First-principles data

Within DD-PBE0 on HSE06 geometries, the Al_Zr-Cl_O associate in monoclinic zirconium oxide (charge -1, spin 1/2, on the O site with 3 Zr at a mean 2.09 Å, about C1 symmetry, nucleus: Zr with 7 O at 2.03 to 2.33 Å, 3.96 Å from the atom with the most spin) (remark: hardly checked against measurements for such a metal; the orbital term is left out, and may be large; the isotropic part lacks core polarization) is found to have an axial ⁹¹Zr hyperfine coupling b (A∥ = a + 2b) of 0.82 MHz.